Calculated properties

HSE06, as a correction to r2SCAN predicts that the (110) surface of Lu2MoO6 [C2/c] (atoms: as cut, against: SiC) has an ionisation energy calculated with HSE06 of 10.94 eV and an electron affinity (EA) from the HSE06 hybrid functional of 7.50 eV. HSE06, as a correction to r2SCAN+rVV10 gives the (101) facet of tetragonal AlGaTeO6 [P4_2nm] (against: GaAs) (remark: about 0.9 eV more on a face of like energy) an ionisation energy calculated with HSE06 of 8.29 eV and an electron affinity (EA) from the HSE06 hybrid functional of 4.49 eV.